Calculated properties

At the r2SCAN+U level, tetragonal Mn2ZrO4 [P4122] shows a highest magnetic moment on any atom of 4.20 μ_B, a J_s of 0.00 T and an energy by which FM order is favored over the best competing order of -43 meV per magnetic atom.
According to DFT (r2SCAN), tetragonal CaMn4C4 [I4/m] has a highest magnetic moment on any atom of 1.91 μ_B, a J_s of 0.00 T, an absolute value of the spin polarization at E_F of 0.00 % and an energy by which FM order is favored over the best competing order of -5 meV per magnetic atom.
At the DFT (r2SCAN) level, monoclinic Zr3Mo2Co2Si2 [P21] shows a highest magnetic moment on any atom of 1.28 μ_B, a J_s of 0.00 T and an absolute value of the spin polarization at E_F of 0.00 %.
According to r2SCAN+U, monoclinic CaNiScO4 [P21/c] (remark: the magnetic order is undecided) has a highest magnetic moment on any atom of 1.09 μ_B, a J_s of 0.14 T and an energy by which FM order is favored over the best competing order of 0.0 meV per magnetic atom.